Computed values

ZnIn2SnSb4 (space group I-42m) / r2SCAN with spin–orbit coupling (remark: The undoped crystal's own electrons and holes change the coefficient by 10 μV/K or more up to 10¹⁹ per cm³ at 300 K, up to 10¹⁹ at 600 K and up to 10²⁰ at 900 K, and the second set's often at heavier doping and lower temperature too. Those values, of which some even have their sign reversed, hang on the gap, and on giving electrons and holes the same relaxation time. r2SCAN usually makes a gap too narrow. HSE06 gives these bands a gap of 0.22 eV) / Seebeck coefficient at zero doping and 300 K with 1/τ(E) ∝ DOS(E) -45 μV/K / Seebeck coefficient at zero doping and 600 K with 1/τ(E) ∝ DOS(E) -24 μV/K / Seebeck coefficient at zero doping and 900 K with 1/τ(E) ∝ DOS(E) -23 μV/K